Simulation summary

When BeZn2S2Se(0 1 0) surface [Imm2] (slab thickness = 5.6 Å) is calculated with PBEsol, the surface energy per unit area is 0.6 J m⁻².
When wurtzite indium monophosphide(10-10) surface [P63mc] (slab thickness = 3.6 Å) is calculated with PBEsol, the surface energy per unit area is 0.5 J m⁻². Experiment gives InP (F-43m) a surface energy of 0.86 J/m² (single crystal, (110) face, indentation bend fracture).
We ran LDA on ordered Cd0.5Zn0.5S(11-20) surface [P3m1] (slab thickness = 5.9 Å) and found that its surface energy per unit area is 0.5 J m⁻².
We ran LAK on Sn3SSe2(10-10) surface [P-3m1] (slab thickness = 14.4 Å) (remark: doubtful: it includes the strain energy of another functional's geometry) and found that its surface energy per unit area is -0.1 J m⁻².
We ran PBE on RuAl2Co(1 1 0) surface [Fm-3m] (slab thickness = 8.2 Å) (remark: doubtful: it includes the strain energy of another functional's geometry) and found that its surface energy per unit area is 2.2 J m⁻².
When CdAs(0 1 0) surface [Pbca] (slab thickness = 3.9 Å) is calculated with PET-OMAD-S (machine-learned potential), the surface energy per unit area is 0.4 J m⁻².
When the (100) surface of Ti2BC [P21/m] (8.7 Å film) is calculated with PET-OMat-S (machine-learned potential), the surface energy per unit area is 1.6 J m⁻².
We ran PBE on ZrWN2(11-20) surface [P-6m2] (slab thickness = 3.7 Å) and found that its surface energy per unit area is 1.3 J m⁻².
When diindium pentatelluride(1 0 0) surface [I4/m] (slab thickness = 4.0 Å) is calculated with PBEsol, the surface energy per unit area is 0.4 J m⁻².
We ran PBEsol on ordered Hf0.5Zr0.5O2(1 0 0) surface [Pmmn] (slab thickness = 7.1 Å) and found that its surface energy per unit area is 1.1 J m⁻².
We ran r²SCAN+D3(BJ) on Li2ClF(1 1 0) surface [P4/mmm] (slab thickness = 21.2 Å) and found that its surface energy per unit area is -0.1 J m⁻².
We ran LDA on ordered Zr1.5Ti0.5N(0 1 0) surface [Amm2] (slab thickness = 15.4 Å) (remark: doubtful: it includes the strain energy of another functional's geometry) and found that its surface energy per unit area is 2.5 J m⁻².
We ran LDA+U on molybdenum(IV) oxide(0 0 1) surface [Fd-3m] (slab thickness = 4.1 Å) (remark: doubtful: it includes the strain energy of another functional's geometry) and found that its surface energy per unit area is 0.5 J m⁻².
When the (100) surface of CaNi2As2 [I4/mmm] (4.1 Å film) is calculated with PBE, the surface energy per unit area is 0.8 J m⁻².
When titanium monoboride(0 0 1) surface [Pnma] (slab thickness = 9.1 Å) is calculated with PET-OMAD-S (machine-learned potential), the surface energy per unit area is 3.1 J m⁻².
We ran rVV10 on a (1 1 0)-oriented surface of tetrataenite (NiFe) (slab thickness = 10.5 Å) (remark: doubtful: it includes the strain energy of another functional's geometry) and found that its surface energy per unit area is 2.6 J m⁻².
We ran WC on β-molybdenum monoboride(0 0 1) surface [Cmcm] (slab thickness = 7.7 Å) (remark: doubtful: it includes the strain energy of another functional's geometry) and found that its surface energy per unit area is 3.8 J m⁻².
We ran PBEsol on the (110) surface of RuRhAl2 [P4/mmm] (4.2 Å film) and found that its surface energy per unit area is 2.6 J m⁻².
When MoPb2(0001) surface [P6222] (slab thickness = 7.6 Å) is calculated with LDA (remark: doubtful: it includes the strain energy of another functional's geometry), the surface energy per unit area is 0.5 J m⁻².
We ran SevenNet-l3i5 (machine-learned potential) on the (010) surface of FeB-type YNi [Pnma] (8.2 Å film) and found that its surface energy per unit area is 0.9 J m⁻².
We ran PBE on In3P2Sb(0 1 0) surface [Imm2] (slab thickness = 13.1 Å) and found that its surface energy per unit area is 0.6 J m⁻².
When SnPbSTe(11-20) surface [R3m] (slab thickness = 11.0 Å) is calculated with PBE, the surface energy per unit area is 0.3 J m⁻².
We ran LDA on ordered Ta0.5Nb0.5C(1 1 0) surface [P4/mmm] (slab thickness = 8.9 Å) (remark: doubtful: it includes the strain energy of another functional's geometry) and found that its surface energy per unit area is 1.9 J m⁻².
We ran PET-OMAD-S (machine-learned potential) on PtCoO2 delafossite(11-20) surface (slab thickness = 5.6 Å) and found that its surface energy per unit area is 1.9 J m⁻².